First-principles data

Compound & Space group & Theory & Result \\
\hline
rhombohedral Nb$_3$Sb(PO$_4$)$_6$ & #146 & DFT-r2SCAN & refractive indices for light polarised (across c) 1.893; refractive indices for light polarised (along c) 1.851 \\
monoclinic GeAsP & #4 & DFT-r2SCAN & refractive indices for light polarised (at θ = 6° from z and φ = 0° from x) 3.316; refractive indices for light polarised (at θ = 84° from z and φ = 180° from x) 3.549; refractive indices for light polarised (along b) 3.558 \\
AlAsS4 & I222 & DFT-r2SCAN & refractive indices for light polarised (along a) 2.272; refractive indices for light polarised (along b) 1.915; refractive indices for light polarised (along c) 2.005 \\
hexagonal ordered InSe$_{0.75}$S$_{0.25}$ & #186 & DFT-r2SCAN & refractive indices for light polarised (across c) 2.665; refractive indices for light polarised (along c) 2.569 \\
In4P6N12S & Cm & DFT-r2SCAN & refractive indices for light polarised (along b) 2.314; refractive indices for light polarised (at θ = 88° from z and φ = 180° from x) 2.330; refractive indices for light polarised (at θ = 2° from z and φ = 0° from x) 2.404 \\
trigonal Ge$_3$Te$_2$Se & #156 & DFT-r2SCAN & refractive indices for light polarised (across c) 6.004; refractive indices for light polarised (along c) 5.345 \\
rhombohedral CaMgP$_2$Se$_6$ & #146 & DFT-r2SCAN & refractive indices for light polarised (across c) 2.510; refractive indices for light polarised (along c) 2.137 \\
orthorhombic SbO(AsO$_4$) & #19 & DFT-r2SCAN & refractive indices for light polarised (along a) 1.803; refractive indices for light polarised (along b) 1.748; refractive indices for light polarised (along c) 1.759 \\